* aqueous-phase Si–N bond breaking by H3PO4 in silicon nitride modeled by the SiF3-NHSiF3 cluster, 3 added explicit waters, c(etchant) = 1 mol/L, along the associative path: ωB97M-V/C-PCM//B3LYP-D4 (remark: this method missed its lab check) Gibbs energy of the third reaction intermediate (adduct) minus the summed Gibbs energies of the individual reactants at 25 °C -8.7 kJ/mol, Gibbs energy ΔG of the fourth TS (silicon–nitrogen bond cleavage and hydrogen transfer) relative to the separate reactants at 25 °C 7.7 kJ/mol, product-complex free energy at 25 °C, referenced to the free reactants -10.7 kJ/mol
* scission of the Si-N bond of SiF3-N(SiH3)2 (a Si3N4 model cluster) by HF2⁻ in aqueous solution, 2 added explicit waters, c(etchant) = 1 mol/L, along the associative path: PBE0-D3(BJ)/SMD//B3LYP-D4 (remark: this method missed its lab check) Gibbs energy of the third reaction intermediate (adduct) minus the summed Gibbs energies of the individual reactants at 25 °C -52.3 kJ/mol, ΔG‡ of TS4 (Si–N bond scission) measured from the separated reactants at 25 °C -42.7 kJ/mol, product-complex free energy at 25 °C, referenced to the free reactants -61.2 kJ/mol
* aqueous cleavage of the Ge-O bond of GeF3-OSi(OH)3 (a cluster model of a silicate of Ge) by water, model with 3 extra explicit waters, reacting associatively in pure water: PBE0-D3(BJ)/SMD//B3LYP-D4 (remark: this method missed its lab check) Gibbs energy of the third reaction intermediate (adduct) minus the summed Gibbs energies of the individual reactants at 25 °C -30.3 kJ/mol, Gibbs free energy of the fourth intermediate (adduct) relative to the separated reactants at 25 °C -13.6 kJ/mol, G_rel(TS5), separated-reactant reference, Ge–O cleavage and H transfer, 25 °C -7.2 kJ/mol, product-complex free energy at 25 °C, referenced to the free reactants -32.2 kJ/mol
* scission of the Si-N bond of Si(NH2)2F-NHSiH3 (a Si3N4 model cluster) by HF2⁻ in aqueous solution, 6 added explicit waters, c(etchant) = 1 mol/L, along the associative path: ωB97M-V/SMD//B3LYP-D4 (remark: this method missed its lab check) Gibbs energy of the third reaction intermediate (adduct) minus the summed Gibbs energies of the individual reactants at 25 °C -44.9 kJ/mol, G(TS4) − G(separated reactants) at 25 °C (TS4 involving 2 H transfers) -7.3 kJ/mol, Gibbs free energy of the fourth intermediate (adduct) relative to the separated reactants at 25 °C -19.9 kJ/mol, Gibbs free energy of the fifth transition state (Si–N bond cleavage) relative to the separated reactants at 25 °C -1.7 kJ/mol
* the aqueous cleavage of the Si-O bond of SiF3-OGa(OH)2(H2O) (a cluster model of a silicate of Ga) by HF, 3 further explicit waters, etchant at 1 mol/L, associative path: PBE0-D3(BJ)/SMD//B3LYP-D4 (remark: this method missed its lab check; includes the metal's uptake of water; the metal may hold too few waters; forms with a further bridge, which can be much lower, were left out) Gibbs energy of the third reaction intermediate (adduct) minus the summed Gibbs energies of the individual reactants at 25 °C -15.8 kJ/mol, Gibbs free energy of the fourth intermediate (adduct) relative to the separated reactants at 25 °C -8.3 kJ/mol, Gibbs free energy of the fifth transition state (Si–O bond cleavage) relative to the separated reactants at 25 °C 18.3 kJ/mol, product-complex free energy at 25 °C, referenced to the free reactants -1.7 kJ/mol
* aqueous Si-O scission with HF as the etching species (Si(OH)3-OSi(OH)3 cluster for SiO2), 1 explicit waters beyond the reactants, c(etchant) = 1 mol/L, associative: ωB97M-V/SMD//B3LYP-D4 (remark: this method missed its lab check) Gibbs energy of the third reaction intermediate (adduct) minus the summed Gibbs energies of the individual reactants at 25 °C 33.0 kJ/mol, product-complex free energy at 25 °C, referenced to the free reactants 7.1 kJ/mol
* aqueous cleavage of the Sn-O bond of Sn(CH3)(OH)2-OSn(OH)2CH3 (a cluster model of a tin-oxo resist) by HF2⁻ with NH4⁺, 3 additional explicit water molecules, 1 M preassociated etchant, incoming ligand binds to the metal first: LC-ωPBE-D3(BJ)/SMD//B3LYP-D4 (remark: this method missed its lab check; includes the metal's uptake of water; the metal may hold too few waters; forms with a further bridge, which can be much lower, were left out) G(INT3) − G(separated reactants) at 25 °C with the bond intact and a new non-water group bound to the metal -66.7 kJ/mol, ΔG‡ of TS4 (Sn–O bond scission) measured from the separated reactants at 25 °C -33.4 kJ/mol, product-complex free energy at 25 °C, referenced to the free reactants -49.0 kJ/mol
* hafnium silicate model compound SiF3-OHf(OH)3 undergoing Si–O cleavage by HF combined with H3O⁺ in aqueous medium, microsolvated by 3 additional H2O, c(preassociated etchant) = 1 mol/L, associative path: ωB97M-V/SMD//B3LYP-D4 (remark: this method missed its lab check; includes the metal's uptake of water; the metal may hold too few waters; forms with a further bridge, which can be much lower, were left out) Gibbs energy of the third reaction intermediate (adduct) minus the summed Gibbs energies of the individual reactants at 25 °C -87.6 kJ/mol, Gibbs energy ΔG of the fourth TS (silicon–oxygen bond cleavage and hydrogen transfer) relative to the separate reactants at 25 °C -59.3 kJ/mol, product-complex free energy at 25 °C, referenced to the free reactants -78.2 kJ/mol
* aluminum silicate model compound SiF3-OAl(OH)2(H2O) undergoing Si–O cleavage by HF combined with H3O⁺ in aqueous medium, microsolvated by 3 additional H2O, c(preassociated etchant) = 1 mol/L, associative path: ωB97M-V/C-PCM//B3LYP-D4 (remark: this method missed its lab check; includes the metal's uptake of water; the metal may hold too few waters; forms with a further bridge, which can be much lower, were left out) Gibbs energy of the third reaction intermediate (adduct) minus the summed Gibbs energies of the individual reactants at 25 °C -73.6 kJ/mol, G(TS4) − G(separated reactants) at 25 °C (TS4 involving 2 H transfers) -65.8 kJ/mol, Gibbs free energy of the fourth intermediate (adduct) relative to the separated reactants at 25 °C -78.6 kJ/mol, Gibbs free energy of the fifth transition state (Si–O bond cleavage) relative to the separated reactants at 25 °C -36.3 kJ/mol, product-complex free energy at 25 °C, referenced to the free reactants -51.3 kJ/mol
* the aqueous cleavage of the Si-O bond of SiF3-OSi(OH)3 (a cluster model of SiO2) by H3PO4, 2 further explicit waters, etchant at 1 mol/L, associative path: ωB97M-V/SMD//B3LYP-D4 (remark: this method missed its lab check) Gibbs energy of the third reaction intermediate (adduct) minus the summed Gibbs energies of the individual reactants at 25 °C 35.4 kJ/mol, product-complex free energy at 25 °C, referenced to the free reactants 27.2 kJ/mol
* the aqueous cleavage of the Si-N bond of Si(NH2)2(OH)-N(SiH3)2 (a cluster model of silicon nitride) by two HF, 3 further explicit waters, etchant at 1 mol/L, its parts already together, associative path: PBE0-D3(BJ)/SMD//B3LYP-D4 (remark: this method missed its lab check) Gibbs energy of the third reaction intermediate (adduct) minus the summed Gibbs energies of the individual reactants at 25 °C -98.3 kJ/mol, G(TS4) − G(separated reactants) at 25 °C (TS4 involving 2 H transfers) -32.0 kJ/mol, Gibbs free energy of the fourth intermediate (adduct) relative to the separated reactants at 25 °C -33.1 kJ/mol, free energy of the fifth transition state (hydrogen transfer) with respect to the isolated reactants at 25 °C -28.0 kJ/mol, relative Gibbs energy of intermediate 5 (adduct, 25 °C, separated reactants = 0) -32.1 kJ/mol, relative free energy of TS6 (Si-N scission, 25 °C, isolated reactants = 0) -28.5 kJ/mol
* HF2⁻/NH4⁺-driven aqueous cleavage of the Si-O bond in the SiO_xN_y model cluster Si(NH2)2(OH)-OSiH3, microsolvated by 3 additional H2O, c(preassociated etchant) = 1 mol/L, associative path: LC-ωPBE-D3(BJ)/SMD//B3LYP-D4 (remark: this method missed its lab check) Gibbs energy of the third reaction intermediate (adduct) minus the summed Gibbs energies of the individual reactants at 25 °C -68.1 kJ/mol, ΔG‡ of TS4 (Si–O bond scission) measured from the separated reactants at 25 °C 24.5 kJ/mol, product-complex free energy at 25 °C, referenced to the free reactants 9.6 kJ/mol
* aqueous etch step in which OH⁻ breaks the Si-O bond of the Sn-silicate cluster SiF3-OSn(OH)3, 3 added explicit waters, c(etchant) = 1 mol/L, along the associative path: PBE0-D3(BJ)/SMD//B3LYP-D4 (remark: this method missed its lab check; includes the metal's uptake of water; the metal may hold too few waters; forms with a further bridge, which can be much lower, were left out) Gibbs energy of the third reaction intermediate (adduct) minus the summed Gibbs energies of the individual reactants at 25 °C -86.2 kJ/mol, Gibbs free energy of the fourth intermediate (adduct) relative to the separated reactants at 25 °C -84.5 kJ/mol, Gibbs free energy of the fifth transition state (Si–O bond cleavage) relative to the separated reactants at 25 °C -60.0 kJ/mol, product-complex free energy at 25 °C, referenced to the free reactants -85.4 kJ/mol
* oxidation of SiH(NH2)2-H at its Si-H bond by HO2⁻ in aqueous solution (cluster model of H-rich nitride or polysilazane), 3 additional explicit water molecules, 1 M etchant, stepwise oxidation: PBE0-D3(BJ)/SMD//B3LYP-D4 (remark: this method missed its lab check) Gibbs energy of the third reaction intermediate (adduct) minus the summed Gibbs energies of the individual reactants at 25 °C -17.5 kJ/mol, Gibbs energy of the fourth transition state relative to the separated reactants (H-O forms, Si-H breaks, O-O breaks and H transfer, 25 °C) 43.8 kJ/mol, product-complex free energy at 25 °C, referenced to the free reactants -435.8 kJ/mol
* the aqueous cleavage of the Si-O bond of Si(OH)F2-OSi(OH)3 (a cluster model of SiO2) by F⁻ with NH4⁺, 3 further explicit waters, etchant at 1 mol/L, its parts already together, associative path: LC-ωPBE-D3(BJ)/SMD//B3LYP-D4 (remark: this method missed its lab check) Gibbs energy of the third reaction intermediate (adduct) minus the summed Gibbs energies of the individual reactants at 25 °C 31.4 kJ/mol, product-complex free energy at 25 °C, referenced to the free reactants -10.1 kJ/mol
* the aqueous cleavage of the Si-N bond of SiF3-N(CH3)SiH3 (a cluster model of SiCN) by HF2⁻, 3 further explicit waters, etchant at 1 mol/L, associative path: r2SCAN-D4/SMD//B3LYP-D4 (remark: this method missed its lab check) Gibbs energy of the third reaction intermediate (adduct) minus the summed Gibbs energies of the individual reactants at 25 °C -62.7 kJ/mol, Gibbs energy ΔG of the fourth TS (silicon–nitrogen bond cleavage and hydrogen transfer) relative to the separate reactants at 25 °C -39.3 kJ/mol, product-complex free energy at 25 °C, referenced to the free reactants -69.9 kJ/mol
* the aqueous cleavage of the W-O bond of WO2(OH)-OWO2OH (a cluster model of WO3) by HF2⁻, 4 further explicit waters, etchant at 1 mol/L, a path on which the metal first binds the new group: ωB97M-V/C-PCM//B3LYP-D4 (remark: this method missed its lab check; includes the metal's uptake of water; the metal may hold too few waters; forms with a further bridge, which can be much lower, were left out) G(INT3) − G(separated reactants) at 25 °C with the bond intact and a new non-water group bound to the metal -141.7 kJ/mol, ΔG‡ of TS4 (W–O bond scission) measured from the separated reactants at 25 °C -113.9 kJ/mol, product-complex free energy at 25 °C, referenced to the free reactants -128.2 kJ/mol